Crystal  Symmetry  System  Method  Minimum optical phonon frequency ω_min at the Γ point (imaginary modes negative) [cm^-1]
TaNb5  Cmmm  -  MACE-MPA-0 (machine-learned potential)  103.5
In6P2AsSb3  P3m1  -  LDA  24.23
Ga3BAs4  P-4m2  cell parameters taken from Ga3BP4  r²SCAN  53.53
chalcopyrite CuGaS2  I-42d  -3% uniaxial strain along [110]  LDA  88.01